With r2SCAN+rVV10, we obtain for Hf₃CBi₂ (space group Immm) a reflectivity at 450 nm of 48 %, a reflectivity at 550 nm of 46 %, a reflectivity at 633 nm of 44 % and a reflectivity at 650 nm of 43 %. Calculations on ZnNiCa (space group Pnma) with r2SCAN yield a reflectivity at 450 nm of 58 %, a reflectivity at 550 nm of 63 %, a reflectivity at 633 nm of 65 % and a reflectivity at 650 nm of 65 %. With r2SCAN, we obtain for Ba2PtSi3 (space group Fmmm) a reflectivity at 450 nm of 37 %, a reflectivity at 550 nm of 28 %, a reflectivity at 633 nm of 35 % and a reflectivity at 650 nm of 36 %. With r2SCAN, we obtain for PdPt6Ge (space group Fmmm) a reflectivity at 450 nm of 62 %, a reflectivity at 550 nm of 67 %, a reflectivity at 633 nm of 70 % and a reflectivity at 650 nm of 71 %. With r2SCAN, we obtain for Cu₂Pt₃Pd (space group P3̄m1) a reflectivity at 450 nm of 63 %, a reflectivity at 550 nm of 67 %, a reflectivity at 633 nm of 71 % and a reflectivity at 650 nm of 72 %. With r2SCAN, we obtain for AlGa₃Ca₃ (space group C2/m) a reflectivity at 450 nm of 51 %, a reflectivity at 550 nm of 52 %, a reflectivity at 633 nm of 53 % and a reflectivity at 650 nm of 54 %. Calculations on RhPtBi2 (space group Pm) with r2SCAN yield a reflectivity at 450 nm of 62 %, a reflectivity at 550 nm of 63 %, a reflectivity at 633 nm of 65 % and a reflectivity at 650 nm of 65 %. Calculations on Ag₃BaTe₃ (space group P6₃/m) with r2SCAN+rVV10 yield a reflectivity at 450 nm of 29 %, a reflectivity at 550 nm of 22 %, a reflectivity at 633 nm of 15 % and a reflectivity at 650 nm of 14 %.